transition-state theory on ωB97M-V//r2SCAN+rVV10 run on amorphous SiO2 with 4.1 OH/nm², tetrakis(dimethylamido)zirconium adsorbed on a full inhibitor layer of (dimethylamino)trimethylsilane (bound by SiMe3(NMe2) + H* → SiC3H9* + C2H7N; 2.8 per nm²), surface cell area 1.45 nm², p = 10 Pa (remark: not checked against measurements; one patch of a glass that a learned potential made; the slab has a lower form; with estimated vibrations) finished: log10 of the equilibrium fractional coverage by the intact molecule, ignoring reactions (250 °C) = -7.4